crystal & symmetry & functional & result \\
\hline
KUTaS6 & P312 & r2SCAN+rVV10 & hole mass (in the ab plane) 1.0 m_e; hole mass (along c) 1.0 m_e \\
AuPtCaSb$_{2}$ & #11 & DFT-r2SCAN & interband ε2 (0.5 eV) 64; interband ε2 (0.75 eV) 53; interband ε2 (1 eV) 32; interband ε2 (1.25 eV) 21; interband ε2 (1.5 eV) 14; interband ε2 (2 eV) 13 \\